IrCo₆Ni₅ (space group Cmmm) | PET-OMat-S (machine-learned potential) | B0: 184 GPa
TiAgNiGa (space group F-43m) | PET-OMat-S (machine-learned potential) | B0: 135 GPa
Ti₃SiB (space group Cmcm) | SevenNet-l3i5 (machine-learned potential) | B0: 134 GPa
RhPt₅Ru₄ (space group P4/mmm) | GGA-PBEsol | B0: 313 GPa
Rh6NiCu (space group C2/m) | MACE-MPA-0 (machine-learned potential) | B0: 242 GPa
Ca2VO4 (space group I4/mmm) | GGA-PBEsol | B0: 162 GPa
Mg₂SnCdSe₄ (space group C2/m) | PET-MAD-S 1.6 (machine-learned potential) | B0: 60 GPa
CoNi₃ (space group I4/mmm) | r²SCAN | B0: 218 GPa